First-principles data

Na2LaScSeS3 in Pm, on the lattice of Na2YScSeS3 by PBEsol (remark: without LO-TO splitting) → highest optical phonon frequency at Γ 299 1/cm
Mo3SSe3Te2 in P3m1, on the lattice of Zr3SSe3Te2 by r2SCAN+rVV10 (remark: without LO-TO splitting) → highest optical phonon frequency at Γ 236 1/cm
CMgNiRh2 in P4/mmm, tetragonal by HSE06 (remark: without LO-TO splitting) → highest optical phonon frequency at Γ 479 1/cm
AlGaIn2P4 in P3m1, trigonal, at 8 GPa by HSE06 (remark: without LO-TO splitting) → highest optical phonon frequency at Γ 488 1/cm